{"formula": "LiAgB2O4", "sg": "I-4, no. 82", "xc": "r2SCAN", "formation energy per atom [eV/atom]": -2.0}
{"formula": "Y3BiSe4F4", "sg": "P3m1, no. 156", "xc": "r²SCAN+rVV10+SOC", "formation energy per atom [eV/atom]": -2.8}
{"formula": "In2AgZn", "sg": "P4mm, no. 99", "xc": "HSE06", "remark": "doubtful: it includes the strain energy of another functional's geometry", "formation energy per atom [eV/atom]": 0.0}
{"formula": "AuSbF6", "sg": "R-3, no. 148", "xc": "rVV10", "remark": "doubtful: it includes the strain energy of another functional's geometry", "formation energy per atom [eV/atom]": -1.8}
{"formula": "Zr2TiIr2In3", "sg": "Amm2, no. 38", "xc": "PET-OMat-S (machine-learned potential)", "formation energy per atom [eV/atom]": -0.6}
{"formula": "WRu2Ag", "sg": "Cmcm, no. 63", "xc": "TM", "remark": "doubtful: it includes the strain energy of another functional's geometry", "formation energy per atom [eV/atom]": 0.4}
{"formula": "Ca2Ni3Sn", "sg": "R-3m, no. 166", "xc": "PBEsol", "formation energy per atom [eV/atom]": -0.3}
{"formula": "Ni2AuGa", "sg": "Fm-3m, no. 225", "xc": "LDA", "formation energy per atom [eV/atom]": -0.2}
{"formula": "HfIr2Zn", "sg": "P4/mmm, no. 123", "xc": "PET-MAD-S 1.6 (machine-learned potential)", "formation energy per atom [eV/atom]": -0.7}
{"formula": "Zr5Cd", "sg": "Cmmm, no. 65", "xc": "HSE06", "formation energy per atom [eV/atom]": 0.0}
{"formula": "ScLiS2", "sg": "P3m1, no. 156", "xc": "PET-MAD-S 1.6 (machine-learned potential)", "formation energy per atom [eV/atom]": -2.0}
{"formula": "Ta2Nb2CN", "sg": "Imm2, no. 44", "xc": "PBEsol", "formation energy per atom [eV/atom]": -0.7}
{"formula": "TiVSi", "sg": "P4/nmm, no. 129", "xc": "PET-OMat-S (machine-learned potential)", "formation energy per atom [eV/atom]": -0.7}
{"formula": "Ti3WRu4", "sg": "P4/mmm, no. 123", "xc": "PET-OMat-S (machine-learned potential)", "formation energy per atom [eV/atom]": -0.5}
{"formula": "Cd7SeTe6", "sg": "R3m, no. 160", "xc": "PET-OMAD-S (machine-learned potential)", "formation energy per atom [eV/atom]": -0.4}
{"formula": "AgCu4", "sg": "I4/m, no. 87", "xc": "r²SCAN+SOC", "remark": "doubtful: it includes the strain energy of another functional's geometry", "formation energy per atom [eV/atom]": 0.1}
{"formula": "In3GaAs3Sb", "sg": "Pm, no. 6", "xc": "r²SCAN+SOC", "formation energy per atom [eV/atom]": -0.3}
{"formula": "BaZrSe2", "sg": "P63/mmc, no. 194", "xc": "SevenNet-l3i5 (machine-learned potential)", "formation energy per atom [eV/atom]": -1.4}
{"formula": "Ca2Pd2CoNiP4", "sg": "C222, no. 21", "xc": "r2SCAN", "formation energy per atom [eV/atom]": -0.8}
{"formula": "Mg2InSc3Cu6", "sg": "Immm, no. 71", "xc": "HSE06", "formation energy per atom [eV/atom]": -0.3}
{"formula": "CsTlAg2Br3Cl", "sg": "P1", "xc": "LDA", "formation energy per atom [eV/atom]": -1.0}
{"formula": "Cs2Sb2STe2Se", "sg": "P1, no. 1", "xc": "AM05", "formation energy per atom [eV/atom]": -0.7}
{"formula": "Hf3Se4Te2", "sg": "C2/m, no. 12", "xc": "HSE06+D3(BJ)", "formation energy per atom [eV/atom]": -1.3}
{"formula": "ZrRhPdAl", "sg": "I-4m2, no. 119", "xc": "RPA@r²SCAN", "formation energy per atom [eV/atom]": -0.9}